Simulation summary

r²SCAN+rVV10 gives a (001) slab of Ge3Se5F2 (space group P-1) an IE (semilocal DFT) of 7.43 eV and a CBM depth below vacuum (semi-local functional) of 5.80 eV.